First-principles data

GGA-PBEsol predicts that NbRhP in Pnma has a DOS within ~0.4 eV of E_F of 0.634 states/eV per atom.
GGA-PBEsol predicts that Ba3In2Sn3 intermetallic in Cmcm has a DOS within ~0.4 eV of E_F of 0.436 states/eV per atom, a G_H of 19.90 GPa, a Young's modulus (Voigt–Reuss–Hill average) of 50.04 GPa and a Poisson's ratio (Hill) of 0.257.
WC gives a neutral H interstitial in Zr4NbN5 in R-3m (30-atom cell) a DOS within ~0.4 eV of E_F of 0.322 states/eV per atom.
r²SCAN predicts that a neutral missing In atom (v_In) in ZrCoZnIn intermetallic in F-43m (cell size N_atoms = 32) has a DOS within ~0.4 eV of E_F of 0.759 states/eV per atom.
HSE12 gives YSc2Zn intermetallic in P4/mmm a DOS within ~0.4 eV of E_F of 0.709 states/eV per atom.
HSE predicts that a neutral Al interstitial in Sr2Zn4InAl3 in P-4m2 (30-atom cell) has a DOS within ~0.4 eV of E_F of 0.277 states/eV per atom.
HSE predicts that a neutral missing Au atom (v_Au) in YAuBi2 intermetallic in C2/m (cell size N_atoms = 32) has a DOS within ~0.4 eV of E_F of 0.367 states/eV per atom.
HSE gives La2PdAl2 intermetallic in C2/m a DOS within ~0.4 eV of E_F of 0.624 states/eV per atom.
MS-B86bl gives a neutral missing vanadium atom (Va_V) in Ta2V3Co intermetallic in R-3m (cell size N_atoms = 24) a DOS within ~0.4 eV of E_F of 1.083 states/eV per atom.
rev-vdW-DF2 predicts that RuRh2Ga3 intermetallic in P4/mmm has a DOS within ~0.4 eV of E_F of 0.356 states/eV per atom.
HSE predicts that PtZr2Si2Ge in Pmn21 has a DOS within ~0.4 eV of E_F of 0.276 states/eV per atom.
WC predicts that Ti-site Nb (Nb_Ti) (site 2 of 2) in TiAl3 intermetallic in I4/mmm (Nb doping level: 25%) has a DOS within ~0.4 eV of E_F of 0.326 states/eV per atom.
r²SCAN gives a neutral Ti-on-Mg antisite defect (Ti_Mg) in MgTi5 intermetallic in P-6m2 (cell size N_atoms = 24) a DOS within ~0.4 eV of E_F of 1.057 states/eV per atom.
GGA-PBEsol predicts that Au-site Pd (Pd_Au) in MnAuZn6 intermetallic in P4/mmm (substitution level 1/4) has a DOS within ~0.4 eV of E_F of 0.353 states/eV per atom, a spin polarization near the Fermi level of -18.69 %, a total spin magnetic moment of the cell of 12.14 μ_B and a largest local spin magnetic moment μ_spin of 2.985 μ_B.
HSE predicts that Ga6AuPd5Mg3Ca3 in P31m (distant pair) has a DOS within ~0.4 eV of E_F of 0.334 states/eV per atom.
WC predicts that Nb-site Cr (Cr_Nb) (site 1 of 3) in niobium molybdenum aluminum carbide (Nb3MoAl2C2) in P3m1 (substitution level 1/12) has a DOS within ~0.4 eV of E_F of 0.447 states/eV per atom.